First-principles data

amorphous InGaZnO4 generated with a cooling rate of 270 K/ps, mean spectrum of 8 random O atoms, sample 2, generated by quenching, no defect introduced, smeared by 1 eV, energy axis anchored to the peak position measured for ZnO; r²SCAN with half a core hole (remark: not checked against measurements; a learned potential made the glass); O K-edge XAS peak cross-section (1st of 2 peaks): 0.95 Mb; O K-edge XAS peak cross-section (peak 2 of 2): 0.96 Mb